DFT results

With rev-vdW-DF2, we obtain for the reaction Hf(CH3)2Cp2* → Hf(CH2)(CH3)Cp2* + H* on Hf/N-terminated HfN(100) (remark: this method missed its lab check; an adsorbed state has a lower form, perhaps behind a barrier; the barrier may be too low, as DFT didn't follow the whole path) an E_TS − E_IS, with the adsorbed reactant as initial state of 1.08 eV. Calculations on an O vacancy near the interface of SiO2 on Ge(001) (1.7 Å into the amorphous SiO2 from interface 2, at a site bonded to 2 Si) with HISS (remark: one site in one model; shallow levels aren't counted) yield a stable charge state throughout the Ge band gap of 0.00 e.